Compound, Space group, System, Theory, Remark, CBM depth below vacuum [eV], lab value
trigonal lithium indium ditelluride, "P3m1, no. 156", "(11-20)-oriented surface, 4.6 Å slab", GGA-PBE, -, 3.7, -
monoclinic InAlS3, "Cm, no. 8", "2D sheet, 1L nanosheet", r2SCAN+D4, doubtful, 5.1, -
monoclinic ordered Hf0.75Ti0.25S2, "P2/m, no. 10", "2D sheet, 1L nanosheet", LDA, -, 5.7, -
B1 caesium chloride, -, "(001)-oriented surface, 3.5 Å slab", HSE06@PBE, -, 1.0, -
SnBiSbTe4, -, "neutral missing tellurium atom (next to 3 Sb and 3 Sn) in a sheet, cell size N_atoms = 28", PBE+D3(BJ), -, 4.2, -
ilmenite-type magnesium metagermanate, -, "(0001)-oriented surface, 4.6 Å slab", PBE+rVV10L, -, 1.8, -
monoclinic Hf2N2O, "C2/c, no. 15", "(001)-oriented surface, 7.2 Å slab", LDA, -, 4.4, -
orthorhombic LiBiSeTe, "Pmn21, no. 31", "(100)-oriented surface, 8.9 Å slab", r²SCAN, -, 4.2, -
tetragonal In2GaAs3, "I-4m2, no. 119", "(100)-oriented surface, 8.3 Å slab", rev-vdW-DF2, -, 4.2, -
β-tritin tetranitride, "P63/m, no. 176", "(0001)-oriented surface, 8.6 Å slab", PBE+D3(BJ), -, 5.8, -
ilmenite-type magnesium metastannate, -, "(11-20)-oriented surface, 7.9 Å slab", GGA-PBE, -, 5.5, -
tetragonal germanium oxide, -, "(100)-oriented surface, 4.5 Å slab", HSE, -, 5.8, -
tetragonal Li4NF, "I41/a, no. 88", "(001)-oriented surface, 9.8 Å slab", GGA-PBEsol, -, 1.5, -
ordered In0.5Al0.5N, -, "(11-20) surface slab, about 8 Å thick, orientation given in the ordered crystal's axes, with scandium in place of the outermost indium", HSE, -, 2.2, -
TaNbSe2S2I4, -, 2D sheet, LDA+SOC, -, 4.0, -
MgZnO2, Pmc21, "(010) surface, 5.6 Å film", GGA-PBEsol, -, 3.4, -
BiSbSe2Te, -, 2D sheet, PBE+D3, -, 4.6, -
rhombohedral ordered Na0.5K0.5Cl, "R-3m, no. 166", "(11-20)-oriented surface, 10.6 Å slab", HSE06@PBE, -, 1.4, -
magnesium monoxide, -, "(110)-oriented surface, 11.9 Å slab", LDA, -, 2.9, MgO (Fm-3m): electron affinity 1 eV
rhombohedral zirconium chloronitride, "R-3m, no. 166", "2D sheet, 1L nanosheet", LDA, -, 5.0, -
cubic caesium hexafluorosilicate, "Fm-3m, no. 225", "(110)-oriented surface, 9.4 Å slab", GGA-PBEsol, -, 1.3, -
Pb2SnS3, P21/m, "(010) surface, 6.3 Å film", HSE06@PBE, -, 3.7, -
monoclinic Hf2ZrS4Te2, "C2/m, no. 12", "2D sheet, 2-layer-thick film", PBE+D3(BJ), -, 5.1, -
dithallium oxide, -, "oxygen-site nitrogen in a sheet, 11.1% N doping", r²SCAN, -, 4.1, -